First-principles data

Formula	Case	Theory	Remark	Result
a-InZnO (In:Zn = 1:3)	54 Zn atoms, defect-free, quenched sample 6	DFT (r2SCAN)	such values missed their lab check; a learned potential made the glass	average magnitude of the ⁶⁷Zn quadrupole coupling constant C_Q over all Zn atoms 21.4 MHz; ⟨abs(C_Q)⟩ of ⁶⁷Zn over the 49 sites with 4 Zn–O bonds each 20.0 MHz; ⟨abs(C_Q)⟩ of ⁶⁷Zn over the 3 sites with 5 Zn–O bonds each 21.7 MHz
a-GaZnO (Ga:Zn = 1:5)	defect-free	r²SCAN with semicore states	such values missed their lab check; a learned potential made the glass	mean size of the quadrupole coupling C_Q of ⁶⁷Zn, highest of 7 quenched samples 24.0 MHz; 1σ sample-to-sample spread in the mean absolute ⁶⁷Zn quadrupolar coupling constant C_Q across 7 quenched samples 0.7 MHz; gallium-71 mean absolute C_Q (average of 7 quenched samples) 16.7 MHz; mean size of the quadrupole coupling C_Q of ⁷¹Ga, lowest of 7 quenched samples 14.6 MHz; gallium-71 mean absolute C_Q (max of 7 quenched samples) 19.6 MHz; 1σ dispersion of the mean absolute C_Q(⁷¹Ga) over 7 quenched samples 1.9 MHz